DFT results

Compound; Symmetry; Method; Remark; Result
Cu3SbSe4; I-42m; r2SCAN; -; "mean on-site interatomic force constant (IFC) for Cu 67 N/m; mean on-site interatomic force constant (IFC) for Sb 152 N/m; mean on-site interatomic force constant (IFC) for Se 114 N/m"
AlAsO4; I-4, No. 82; r2SCAN; signs depend on the cell's orientation; "second-harmonic generation coefficient d14 1.02 pm/V; second-harmonic generation coefficient d31 0.38 pm/V"
Cr2YSr3O8; P1, No. 1; r2SCAN+U; -; "ω_max 762 1/cm; frequency of the uppermost LO branch as q → 0 744 1/cm; average phonon frequency 316 1/cm; Debye temperature from the mean phonon frequency 607 K; width of the largest phonon bandgap 0 1/cm; vibrational zero-point energy 58.8 meV per atom"
CuSb3(PO4)6; R3; r2SCAN; -; "1D u_rms(Cu) at 0 K 0.037 angstrom; 1D u_rms(Sb) at 0 K 0.029 angstrom; 1D u_rms(P) at 0 K 0.039 angstrom; 1D u_rms(O) at 0 K 0.059 angstrom"